{"formula": "substitutional Cl on Ni sites at the Σ11 (113)[1-10] symmetric tilt grain boundary of fluorite-type NiSi2", "case": "solute concentration at the boundary of 1 atom/0.72 nm²", "xc": "RPBE", "remark": "not checked against measurements", "Rice-Wang change in cleavage work per impurity atom (negative when embrittling), impurity left in place on cleavage [eV]": -2.90}
{"formula": "the gas-phase dissociation CoOI → CoO + I", "xc": "B2GP-PLYP-D3(BJ)//ωB97X-D3(BJ)", "remark": "not checked against measurements; spin-contaminated", "bond strength (BDE, 0 K) [eV]": 3.52}
{"formula": "HfZrO4", "sg": "Pc", "case": "vacancy of O, polar orthorhombic phase, Hf and Zr in alternate (001) planes, charge -2, on the O site with 2 Hf at 2.13 to 2.25 Å and 2 Zr at 2.13 to 2.26 Å", "xc": "DFT (r2SCAN)", "remark": "such values missed their lab check, which had only other elements", "Zr 3d E_B(defective) − E_B(pristine) in the initial-state picture for an atom 1.9 Å from the defect centre [eV]": -1.29, "Zr 3d E_B(defective) − E_B(pristine) in the initial-state picture for an atom 2.0 Å from the defect centre [eV]": -1.67}
{"formula": "the gas-phase dissociative electron attachment e⁻ + GaH(OH) → GaH⁻ + OH", "xc": "CCSD(T)//ωB97X-D3(BJ)", "remark": "not checked against measurements", "thermochemical threshold at 0 K [eV]": 2.81}
{"formula": "CH3CH(CH3)NCHCHNC(CH2)CH3 on the mixed nickel/silicon-terminated NiSi (111) surface", "xc": "detailed balance with unit sticking on optB88-vdW//rev-vdW-DF2", "remark": "the same calculation in rev-vdW-DF2 missed its lab check on binding energies", "log10 of the thermal desorption rate constant k_des in s⁻¹ at 200 °C": -23.5, "log10 of the thermal desorption rate constant k_des in s⁻¹ at 300 °C": -15.7, "log10 of the thermal desorption rate constant k_des in s⁻¹ at 400 °C": -10.3}
{"formula": "F at the asymmetric 52.2° grain boundary (3 -4 0)/(2 -11 10) (Σ75) in bcc Mo", "case": "lowest arrangement found, 1.34 solute atoms per nm²", "xc": "DFT (r2SCAN)", "remark": "not checked against measurements", "average segregation energy per solute atom (reference: most stable site in bulk Mo, negative if bound) [eV]": -3.24}
{"formula": "W", "sg": "Im-3m, No. 229", "case": "Zr solute substituting for W at the edge dislocation with Burgers vector 1/2⟨111⟩, b = 1/2⟨111⟩, line direction ⟨112⟩, slip plane (110), defect spacing of 7.7 Å along the line", "xc": "RPBE on PBEsol geometries", "remark": "the same calculation in r2SCAN missed its lab check", "binding energy to the dislocation (positive = attractive) [eV]": 1.20}
{"formula": "CH3C(O)CHC(CH2)O/Rh(111) adsorption system", "xc": "rev-vdW-DF2", "q_Bader(ads) [e]": -0.63, "Δφ on adsorption at 1.01 nm² per adsorbate [eV]": -0.70, "maximum harmonic vibrational wavenumber of the adsorbate [1/cm]": 3101}